Computed values

With r²SCAN, we obtain for N on O's site next to Si on Ga's site in InGaZnO4 (P2/m) (Ga and Zn ordered in rows, charge 0, on the O site with 2 Ga at 1.90 Å and 2 Zn at 1.99 to 2.34 Å, atom: O with 1 Si at 1.66 Å and 2 Zn at 2.03 to 2.05 Å, 1.7 Å from the defect) a Bader charge of O (ground state) of -1.50 e and a change in the Bader charge of O (from the perfect crystal) of -0.20 e.